First-principles data

Formula & Space group & System & Method & Result \\
\hline
Sn2SiC & P3m1 & - & PBEsol & electronic density of states near the Fermi level (within about 0.2 eV) 0.199 states/eV per atom \\
Al$_4$CuIr & R$\bar{3}$m & - & optB86b-vdW & electronic density of states near the Fermi level (within about 0.2 eV) 0.338 states/eV per atom \\
Sc$_2$SiTe & R$\bar{3}$m & +2% (10$\bar{1}$0) biaxial strain, out-of-plane dimension fixed & HSE03+SOC & electronic density of states near the Fermi level (within about 0.2 eV) 0.127 states/eV per atom; E$_{strained}$ − E$_{unstrained}$ 9.452 meV/atom; ⟨σ$_∥$⟩ (tension positive) 3.146 GPa \\
Pt$_3$Nb$_2$ & Immm & - & mBEEF & electronic density of states near the Fermi level (within about 0.2 eV) 0.533 states/eV per atom \\
Co$_4$TiSc & F$\bar{4}$3m & - & WC & electronic density of states near the Fermi level (within about 0.2 eV) 1.116 states/eV per atom \\
InPt2Si2 & C2/m & - & HSE06 & electronic density of states near the Fermi level (within about 0.2 eV) 0.193 states/eV per atom \\
InGa2 & R-3m & - & PBEsol & electronic density of states near the Fermi level (within about 0.2 eV) 0.388 states/eV per atom; mean carrier speed at the Fermi energy 10.94 10⁵ m/s; direction-averaged Drude plasma frequency 7.933 eV; basal-plane Drude plasma energy ħω_p 7.329 eV; ω$_p$ ∥ c 9.021 eV; ρ$_{0λ}$ averaged over transport directions 9.988 10⁻¹⁶ Ω m² \\
ReMoS$_3$Te & P3m1 & - & LDA & electronic density of states near the Fermi level (within about 0.2 eV) 0.395 states/eV per atom \\